First-principles data

Formula, Symmetry, System, Theory, Remark, Result, expt.
tetragonal FeCo2Ni, "P4mm, no. 99", -, DFT-PBE, -, cell parameter a 2.504 angstrom; lattice constant c 7.089 angstrom; mass per unit volume 8.683 g/cm^3; mean nearest-neighbour (NN) spacing 2.475 angstrom, -
trigonal Ga2InAlP4, "P3m1, no. 156", "ordering with P3m1 symmetry, 10% of pairs unlike", GFN1-xTB (tight binding), -, energy relative to the P3m1 ordering with 40% unlike pairs -0.427 meV atom⁻¹, -
cubic SnPb3Se4, "Pm-3m, no. 221", -, PBE+rVV10L, -, V/N 28.8 Å³/atom, -
cubic GeS, "F-43m, no. 216", -, MACE-MPA-0 (machine-learned potential), doubtful: it includes the strain energy of another functional's geometry, heat of formation 0.06 eV atom⁻¹, "GeS (orthorhombic, Pnma): formation enthalpy = -69 kJ/mol"